Compound & Symmetry & Functional & E_f [eV atom⁻¹] \\
\hline
NaYIn4S8 & R3m & DFT (r2SCAN) & -1.11 \\
Ti2TaPt5 & Ibam & DFT (r2SCAN) & -0.92 \\
Ti5GeSi2 & I4/mcm & DFT (r2SCAN) & -0.75 \\
Pd4AlSb & Pnma & DFT (r2SCAN) & -0.63 \\
Na2AgTiF8 & Cmmm & DFT (r2SCAN) & -2.90 \\
C4H12N4O6 & C2/c & r²SCAN+rVV10 & -0.36 \\
C7H4ONBr & P21 & r²SCAN+rVV10 & 0.05 \\
Co3Ga & P63/mmc & DFT (r2SCAN) & -0.01 \\
NaPbCu2Cl6 & P1 & r²SCAN+U+rVV10 & -1.16 \\
BiCrUO6 & P-31c & r²SCAN+U & -2.44 \\
CaLa2Ag6 & P6/mmm & DFT (r2SCAN) & -0.27 \\
Cs4GeO4 & P-1 & DFT (r2SCAN) & -1.75 \\
DyBiBr6 & C2 & r²SCAN+rVV10 & -1.47 \\
FrTl2F7 & Cmmm & DFT (r2SCAN) & -2.24 \\
KFeUS3 & Cmcm & DFT (r2SCAN) & -1.46 \\
LaCrF6 & R-3m & r²SCAN+U & -3.73 \\